First-principles data

SnZn4Se5 (Imm2), -0.5% biaxial strain in the (001) plane
functional: DFT (r2SCAN)
minimum optical phonon frequency ω_min at the Γ point (imaginary modes negative): 20.61 cm^-1
average high-frequency dielectric constant: 7.398
static refractive index n(0) averaged over directions: 2.720

Sc3Ni2Cd (P4/mmm)
functional: DFT-PBEsol
minimum optical phonon frequency ω_min at the Γ point (imaginary modes negative): 81.91 cm^-1

Al4In3P3As4 (R3m, rhombohedral)
functional: PET-OMAD-S (machine-learned potential)
minimum optical phonon frequency ω_min at the Γ point (imaginary modes negative): 29.89 cm^-1
lattice thermal conductivity at room temperature, averaged over x, y and z: 14.99 W/m-K
phonon thermal conductivity perpendicular to the c-axis at room temperature: 17.71 W/m-K
c-axis lattice thermal conductivity at room temperature: 9.555 W/m-K
mean phonon thermal conductivity κ_ph at room temperature, excluding phonon-isotope scattering: 15.01 W/m-K

PbCdSn2Se4 (P2/m), +1.5% uniaxial strain along [100], other dimensions held
functional: DFT (r2SCAN)
minimum optical phonon frequency ω_min at the Γ point (imaginary modes negative): -33.80 cm^-1

MnRuP4 (P2/m)
functional: SevenNet-l3i5 (machine-learned potential)
minimum optical phonon frequency ω_min at the Γ point (imaginary modes negative): 90.15 cm^-1

Li3HF2 (Immm)
functional: SevenNet-0 (machine-learned potential)
minimum optical phonon frequency ω_min at the Γ point (imaginary modes negative): 183.8 cm^-1

Cu2Ni (I4/mmm, tetragonal)
functional: BEEF-vdW
minimum optical phonon frequency ω_min at the Γ point (imaginary modes negative): 150.3 cm^-1

LaPdGe2Sn (I4mm, tetragonal)
functional: hybrid DFT (HSE06)
minimum optical phonon frequency ω_min at the Γ point (imaginary modes negative): 63.44 cm^-1

Ga3In2P3As2 (R3m, rhombohedral), biaxially strained by +0.5% in the (11-20) plane
functional: MACE-MPA-0+D3(BJ) (machine-learned potential)
minimum optical phonon frequency ω_min at the Γ point (imaginary modes negative): 38.29 cm^-1

GaAg2Sr (R-3m, rhombohedral), uniaxial [1-100] strain of +1.6%
functional: DFT (r2SCAN)
minimum optical phonon frequency ω_min at the Γ point (imaginary modes negative): 41.52 cm^-1

Ti3ReNi2 (P4/mmm), -3% uniaxial strain along [100]
functional: MACE-MPA-0 (machine-learned potential)
minimum optical phonon frequency ω_min at the Γ point (imaginary modes negative): 74.94 cm^-1

SnGe2O6 (Ima2, orthorhombic)
functional: DFT (r2SCAN)
minimum optical phonon frequency ω_min at the Γ point (imaginary modes negative): -90.27 cm^-1

SnAgCuY2 (Amm2, orthorhombic)
functional: PET-OMAD-S (machine-learned potential)
minimum optical phonon frequency ω_min at the Γ point (imaginary modes negative): 90.95 cm^-1

Nb4CN (Cmmm, orthorhombic)
functional: PET-OMAD-S (machine-learned potential)
minimum optical phonon frequency ω_min at the Γ point (imaginary modes negative): -224.9 cm^-1

InGa2P2Sb (Imm2)
functional: DFT (r2SCAN)
minimum optical phonon frequency ω_min at the Γ point (imaginary modes negative): 50.08 cm^-1

SbGaF6 (R-3, rhombohedral)
functional: WC
minimum optical phonon frequency ω_min at the Γ point (imaginary modes negative): 115.4 cm^-1